Within DFT (r2SCAN), CuNi14Ta in P4/mmm is found to have a magnetization M of 0.46 Bohr magnetons per atom. Within DFT (r2SCAN), EuAlSn in P63/mmc is found to have a magnetization M of 2.34 Bohr magnetons per atom. Fe2MnP in I-4 was studied in DFT (r2SCAN), where its magnetization M equals 1.92 Bohr magnetons per atom. Within DFT (r2SCAN), RbBeUS4 in P21/m is found to have a magnetization M of 0.00 Bohr magnetons per atom.